DFT results

Task: estimate the r2SCAN result for FeSc3N in Pm-3m (remark: without LO-TO splitting).
Answer: maximum zone-center phonon frequency (no LO-TO splitting) 454 1/cm